DFT results

Hf4CdC3 in P6_3/mmc, hexagonal | DFT-r2SCAN | formation energy from the elements -0.90 eV per atom
ilmenite-type lithium metaarsenate | DFT-HSE06 | formation energy from the elements -1.62 eV per atom
SrWN3 in P2_1/c, monoclinic | DFT-HSE06 | formation energy from the elements -0.58 eV per atom
Zr23TcN12 in Pmm2, no spin | DFT-r2SCAN | formation energy from the elements -1.33 eV per atom
CrRh4Pt4 in I4/mmm, tetragonal | DFT-r2SCAN | formation energy from the elements -0.16 eV per atom
Rh2NbIn in Fm-3m | r2SCAN+rVV10 | formation energy from the elements -0.45 eV per atom
Sr14Fe14O39 in P1 | r2SCAN+U | formation energy from the elements -2.30 eV per atom
YNiSb in F-43m | r2SCANh | formation energy from the elements -1.05 eV per atom
ZrGeSi in Cmcm, orthorhombic | DFT-r2SCAN | formation energy from the elements -0.63 eV per atom
Ba16MoTe7O40 in P-1, triclinic | r2SCANh | formation energy from the elements -2.31 eV per atom
RbPt4Ga4 in I4/m, tetragonal | DFT-r2SCAN | formation energy from the elements -0.56 eV per atom
Tm2Te5 in Cmcm | r2SCAN+D4 | formation energy from the elements -1.12 eV per atom
Ti5Re24 in I-43m, cubic | DFT-r2SCAN | formation energy from the elements -0.26 eV per atom
UTc2Ni in P4/mmm | DFT-r2SCAN | formation energy from the elements -0.17 eV per atom
Ca3IrSn3 in C2/m, monoclinic | DFT-r2SCAN | formation energy from the elements -0.71 eV per atom
CsNaSe in P4/nmm, tetragonal | r2SCAN+rVV10 | formation energy from the elements -1.34 eV per atom